First-principles data

r²SCAN+rVV10 run on L21 Co₂FeAl, Sb at the Fe position (Sb_Fe), 1 in every 8 substituted finished: substitution energy = 1.32 eV
r2SCAN meta-GGA run on VMnAl2 [P4/mmm], Ni substituting for Mn, 1 in 8 (remark: doubtful: it includes the strain energy of another functional's geometry) finished: substitution energy = -0.12 eV
r2SCAN meta-GGA run on Mn23C6 [Fm-3m], Co substituting for Mn (3-fold site), 1 in 23 (remark: doubtful) finished: substitution energy = -0.07 eV
r2SCAN meta-GGA run on Ca₅Pd₂ [No. 2], Zr at the Ca position (Zr_Ca) (4-fold site), 1 in every 20 substituted finished: substitution energy = 0.83 eV
r2SCAN meta-GGA run on CoPdP [No. 129], Mn at the Co position (Mn_Co), 1 in every 8 substituted finished: substitution energy = 0.51 eV
DFT-LDA run on Ga₄NP₃ [No. 160], Se at the P position (Se_P) (site 2 of 3), 1 in every 12 substituted (remark: doubtful: it includes the strain energy of another functional's geometry) finished: substitution energy = -0.01 eV
HSE06 hybrid DFT run on BaPt₂Zn₄ [No. 136], Au at the Pt position (Au_Pt), 1 in every 8 substituted finished: substitution energy = 0.83 eV
HSE06 hybrid DFT run on Ga₅Al₃AsSb₇ [No. 25], Si at the Al position (Si_Al) (site 2 of 3), 1 in every 6 substituted (remark: doubtful: it includes the strain energy of another functional's geometry) finished: substitution energy = 1.69 eV
r2SCAN meta-GGA run on Cu2InMnSe4 [I-42m], Co substituting for Mn, 1 in 4 finished: substitution energy = 1.22 eV
r2SCAN meta-GGA run on Ti2AlC MAX phase [P63/mmc], Ca substituting for Ti, 1 in 16 finished: substitution energy = 3.42 eV
DFT (PBEsol) run on HfPd₉Zn₂ [No. 123], Au at the Pd position (Au_Pd) (site 3 of 4), 1 in every 18 substituted finished: substitution energy = -0.12 eV
HSE06 hybrid DFT run on Cs₂PdH₂ [No. 139], Rb at the Cs position (Rb_Cs), 1 in every 10 substituted finished: substitution energy = 0.05 eV
WC run on SrZn₅ [No. 191], Pd at the Zn position (Pd_Zn) (6-fold site), 1 in every 30 substituted (remark: doubtful: it includes the strain energy of another functional's geometry) finished: substitution energy = -0.79 eV
PET-OMat-S+D3(BJ) (machine-learned potential) run on Li₂BeSiTe₄ [No. 82], Co at the Li position (Co_Li) (site 1 of 2), 1 in every 8 substituted finished: substitution energy = 2.49 eV
PET-MAD-S 1.6 (machine-learned potential) run on WRh3 [P63/mmc], Hf substituting for W, 1 in 6 finished: substitution energy = -2.24 eV
HSE06 hybrid DFT run on VCo₂Si₃ [No. 160], Mn at the Co position (Mn_Co) (next to 5 Si and 3 V), 1 in every 8 substituted finished: substitution energy = 2.59 eV